DFT results

HSE06 run on BN (space group F-43m), B-site vacancy, charge -2, spin 1/2, about C3v symmetry, nucleus: B with 4 N at 1.56 Å, 3.83 Å from the atom with the most spin, mean of 3 alike (remark: in a test radical the isotropic part was over 25% off the all-electron value) finished: isotropic ¹¹B hyperfine coupling a = 1.79 MHz, axial ¹¹B hyperfine coupling b (A∥ = a + 2b) = 0.84 MHz